Task: estimate the DFT (LDA) result for Y3PSb2 (P-3m1) (+0.75% biaxial strain in the (0001) plane).
Answer: average DOS within approximately ±0.2 eV of the Fermi level 0.170 states/eV per atom

Task: estimate the DFT-PBEsol result for Ru4Co2PdNi (Amm2).
Answer: E<sub>f</sub> 0.18 eV atom⁻¹

Q: What does DFT-PBEsol give for PtRaCl<sub>6</sub> (R-3m, No. 166) (+1.5% biaxial (0001) strain at constant perpendicular cell length)?
A: The photon energy at which the absorption coefficient reaches 10 μm⁻¹ is 2.333 eV, the reflectance at 589 nm is 22.73 %, the real part of the complex refractive index at 589 nm is 2.807, the k (589 nm) is 0.194, the real part of the complex refractive index at 193 nm is 1.885 and the k (193 nm) is 0.310.

Task: estimate the v2-sregTM result for SnIn<sub>7</sub>Ba<sub>2</sub> (P-4m2, No. 115) ([110] axis strained uniaxially by -0.5%).
Answer: computed band gap E<sub>g</sub> 0.00 eV

Q: What does DFT-PBEsol give for Ir<sub>3</sub>ZrY<sub>2</sub> (P4/mmm, No. 123) (biaxially strained by +1% in the (001) plane) (remark: doubtful)?
A: The average DOS within approximately ±0.2 eV of the Fermi level is 0.557 states/eV per atom and the strain energy is 2.634 meV/atom.

Task: estimate the MS1 result for manganese aluminum (MnAl) (Pm-3m, No. 221) (biaxially strained by +2.4% in the (001) plane).
Answer: magnetic moment 1.27 μB/atom

Task: estimate the SG4 result for ZnIn2PbAs4 (I-42m).
Answer: V/N 27.2 Å³/atom

Task: estimate the SOGGA result for MgHg<sub>2</sub>PbTe<sub>4</sub> (R3m, No. 160).
Answer: V/N 36.5 Å³/atom

Q: What does vdW-DF2 give for scandium(III) telluride (Sc<sub>2</sub>Te<sub>3</sub>) (Fddd, No. 70) (biaxially strained by +1.5% in the (100) plane)?
A: The strain energy is 2.800 meV/atom and the mean in-plane normal stress in the tension-positive convention is 0.962 GPa.

Task: estimate the DFT-PBEsol result for tin ditelluride (SnTe<sub>2</sub>) (Pa-3, No. 205) (biaxially strained by +1.5% in the (111) plane).
Answer: strain energy 0.382 meV/atom and mean in-plane normal stress in the tension-positive convention 0.157 GPa

Q: What does DFT-PBEsol give for AlGa<sub>4</sub>Ir (I4/mcm, No. 140) (biaxially strained by -1.2% in the (001) plane)?
A: The average DOS within approximately ±0.4 eV of the Fermi level is 0.376 states/eV per atom, the strain energy is 2.342 meV/atom and the mean in-plane normal stress in the tension-positive convention is -2.006 GPa.

Task: estimate the DFT-r2SCAN result for Al<sub>2</sub>In<sub>3</sub>As<sub>5</sub> (R3m, No. 160).
Answer: V/N 26.1 Å³/atom